First-principles data

Within HSE06 on r2SCAN+rVV10 geometries, antipolar orthorhombic Pbca ZrO₂ with an uncompensated oxygen-vacancy concentration of 3.12% of O sites (clamped to the polar phase's (001) plane at 0% biaxial strain, in its own lowest orientation, Zr32O62 cell) (remark: not checked against measurements) is found to have a computed band gap (counting any defect levels) of 1.92 eV.
Within PBEsol ΔSCF on r2SCAN+rVV10 geometries, a C atom (bonded to 3 H and C; one of 2 alike) of intact adsorbed ZnEt2 on distorted cubic TaN(100) without adsorbates (coverage 0.65 per nm²) (remark: not checked against measurements; the thin slab distorts; the surface is metastable, as it has a lower form; the slab is probably too thin, so it may be 0.4 eV off) is found to have a C 1s CLS (reference: C bonded to 3 H and C in gas-phase Et2Zn, work function φ of the adsorbate-free surface added) of -1.55 eV.
Gd on Hf's site in 1T-HfS2 in P-3m1 (with the pure elements as reservoirs) was studied in r2SCAN+rVV10 with HSE06 band edges (remark: the guest's 4f shell is frozen; not checked against measurements), where its defect formation energy with EF halfway between the VBM and CBM equals 0.11 eV and its stable charge state q at midgap EF equals -1 e.
Within HSE06 (partly with r2SCAN force constants) + T-matrix and Boltzmann transport, Feᵢ in magnesia (charge +3, 5 unpaired electrons, no free-carrier scattering, 1e20 defects/cm³) (remark: the same calculation in r2SCAN missed its lab check on dopants that give free carriers; the defect's scattering is probably a little low; leaves out scattering by the defect's spin or reorientation) is found to have a defect contribution to the mean phonon scattering rate at 2 THz of 510 ns⁻¹, a defect contribution to the mean phonon scattering rate at 3 THz of 1100 ns⁻¹, a defect contribution to the mean phonon scattering rate at 4 THz of 380 ns⁻¹, a defect contribution to the mean phonon scattering rate at 6 THz of 310 ns⁻¹, a defect contribution to the mean phonon scattering rate at 8 THz of 280 ns⁻¹ and a defect contribution to the mean phonon scattering rate at 12 THz of 350 ns⁻¹.